- hexagonal lanthanum oxide [No. 164], Ni substituting for La, in its lowest form at each charge: DD-r2SCAN (remark: not checked against measurements) relaxation volume for q = -1, EF at the VBM -2.9 Å³, ΔV_rel (q = -1, EF = EC) -3.4 Å³